Computed values

r²SCAN+rVV10 gives an Al_Ge center in triclinic Ge4SeS3 (space group P-1) (an ordered alloy, on the 2i site with 3 S neighbours at a mean 2.44 Å) a Bader charge of the Al atom (defect charge +1) of 2.32 e, a Bader charge of the Al atom (defect charge 0) of 1.74 e and a Bader charge of the Al atom (defect charge -1) of 1.69 e.
r²SCAN+rVV10 gives a top Al atom (originally bonded to 6 F) carrying 1 C2H5 (the surface has 1 F fewer) on (01-12) surface of α-AlF3 at its hexacoordinate site (1.92 nm² cell) a Bader charge of the Al atom of 2.58 e, a total Bader charge of the ligands of -0.73 e, an outward displacement of the Al atom of 0.11 Å, a length of the Al atom's shortest bond to the surface of 1.86 Å and a number of the Al atom's remaining bonds to the surface of 5.